crystal; space group; functional; electronic DOS in a window of about ±0.4 eV centered on the Fermi energy [states/eV per atom]; spin polarization near the Fermi level [%]
trigonal Co4MoNb; P-3m1; HSE06 hybrid DFT; 0.530; -14.24